{"formula": "TiSi2O6", "sg": "C2, No. 5", "case": "+0.75% equibiaxial strain in (001)", "xc": "DFT (PBE)", "longest distance from O to its first shell of neighbours [Å]": 1.819, "strain normal to the (001) plane [%]": -0.245}
{"formula": "Ta2O5", "sg": "Pmm2, No. 25", "case": "-1.5% strain applied along the [100] axis", "xc": "DFT (PBE)", "longest distance from O to its first shell of neighbours [Å]": 2.189, "mean transverse strain [%]": 0.148}
{"formula": "LiGeNbO5", "sg": "Pnma, No. 62", "xc": "DFT (PBE)", "longest distance from O to its first shell of neighbours [Å]": 1.907}
{"formula": "TiWO5", "sg": "Pmn21", "case": "-1.6% biaxial strain in the (001) plane", "xc": "DFT (PBE)", "longest distance from O to its first shell of neighbours [Å]": 2.033, "strain normal to the (001) plane [%]": 1.400}